Simulation summary

Calculations on the RhI2/Rh(111) adsorption system with rev-vdW-DF2 yield a shortest Rh_ads–Rh_surf distance of 2.57 angstrom, a minimum bond length from adsorbed-species iodine to surface rhodium of 2.66 angstrom and an adsorbate Rh–I bond length of 2.63 angstrom.